Computed values

Within r2SCAN, a Ga substitutional on In (GaIn) in zinc blende indium monoarsenide (space group F-43m) (neutral charge state) is found to have a distance from Ga to As (the 4 nearest As) of 2.50 Å.